| formula | space group | functional | result |
|---|---|---|---|
| Zr2AuGe2 | P4/mbm, No. 127 | r2SCAN | permittivity at 633 nm (ε1) 8.4; permittivity at 633 nm (ε2) 20 |
| Ca8NiZn2 | C2/m | r2SCAN | states at the Fermi level per eV per atom of its element (Ca 3d) 0.58; states at the Fermi level per eV per atom of its element (Ni 3d) 0.14; states at the Fermi level per eV per atom of its element (Zn 3d) 0.004 |